Calculated properties

Within HSE06, the (010) monoclinic La2SiO5 surface (O termination above La, from the bulk band edges) is found to have a conduction band minimum below the vacuum level of 0.6 eV. Within DD-RSH-CAM, the Zn_Er defect in CsErZnSe3 (space group No. 63) (remark: further charges may be stable; 4f levels left out) is found to have a charge-state transition level (+/-) referenced to the VBM of 1.00 eV and a charge-state transition level (+/-) under the CBM of 2.64 eV. Within r²SCAN, a self-trapped electron in wurtz-stannite Ag2CdSiS4 (remark: no self-trapped carrier was found) is found to have a stabilisation energy of the self-trapped state of 0.00 eV. Within r²SCAN+rVV10, the (111) YTe2 surface (space group No. 129) (Y termination above Te) is found to have a mean tensile surface stress (τ11 + τ22)/2 of 1.7 N/m.